Simulation summary

| Crystal | Space group | Method | Remark | Formation enthalpy [eV/atom] |
|---|---|---|---|---|
| Mg2YAs2 | P-3m1 | PBEsol | - | -0.88 |
| Ba2SiSe5 | Cm, No. 8 | MS-B86bl | - | -1.25 |
| hafnium tungsten vanadium nitride (HfWVN3) | Imm2, No. 44 | PET-OMat-S (machine-learned potential) | - | -0.94 |
| Ag2CuSn | Amm2 | HSE06 | doubtful: it includes the strain energy of another functional's geometry | 0.15 |